CaRuPb2O6 (space group R-3) by OFR2 → density of states N(E) averaged over approximately E_F ± 0.2 eV 0.289 states/eV per atom, spin polarization around the Fermi energy 40.22 %, maximum local spin moment 1.264 Bohr magnetons
Ge₅SnS₅Te (space group P3m1), -3.6% biaxial strain parallel to (0001), zero out-of-plane strain by r2SCAN+rVV10 (remark: doubtful: it relaxed to a cell whose proportions differ from the given one's by over 8%) → energy difference ΔE with respect to the unstrained lattice 9.477 meV per atom, average in-plane stress (tensile positive) -2.480 GPa
Al₂InN₃ (space group P3̄m1), uniaxial [11̄00] strain of +2% by AM05 → computed minimum direct energy gap 2.695 eV
CuNi₂Co (space group R3̄m) by PBEsol+SOC → density of states N(E) averaged over approximately E_F ± 0.2 eV 1.095 states/eV per atom, maximum local spin moment 1.661 Bohr magnetons, magnitude of the largest atomic orbital magnetic moment 0.078 Bohr magnetons